DD-PBE0 on HSE06 geometries gives interstitial Nb in diamond cubic Si in Fd-3m (charge +1, spin 1, about C3v symmetry, nucleus: Si with 4 Si at 2.33 to 2.44 Å and 1 Nb at 2.49 Å, 2.49 Å from the atom with the most spin, mean of 3 alike) (remark: sensitive to the k-mesh) a N↑ − N↓ in the atom's Voronoi cell of 0.052 electrons. DD-PBE0 on HSE06 geometries gives the (H_i + Al_Hf) complex in monoclinic HfO2 in P21/c (charge +1, spin 1/2, about C1 symmetry, nucleus: Hf with 7 O at 2.01 to 2.29 Å, 2.13 Å from the atom with the most spin) (remark: a lower, rearranged state exists) a N↑ − N↓ in the atom's Voronoi cell of -0.013 electrons. PBEsol on HSE06 geometries gives Nb_Si in α-quartz SiO2 in P3221 (charge 0, spin 1/2, about C2 symmetry, nucleus: Nb with 4 O at 1.89 to 1.90 Å, part of the defect and with the most spin) a N↑ − N↓ in the atom's Voronoi cell of 0.720 electrons. DD-PBE0 on HSE06 geometries predicts that the (H_i + H_i) complex in 4H-SiC (4H polytype, charge -1, spin 1/2, about C1 symmetry, nucleus: Si with 4 C at 1.89 to 1.90 Å and 1 H at 1.90 Å, 1.9 Å from the atom with the most spin) (remark: this charge is never the stable one) has a N↑ − N↓ in the atom's Voronoi cell of 0.018 electrons. DD-PBE0 on HSE06 geometries predicts that Cr on Si's site in beta-Si3N4 in P63/m (charge +1, spin 1/2, about Cs symmetry, nucleus: Si with 4 N at 1.72 to 1.76 Å, 3.04 Å from the atom with the most spin, mean of 3 alike) has a N↑ − N↓ in the atom's Voronoi cell of 0.006 electrons.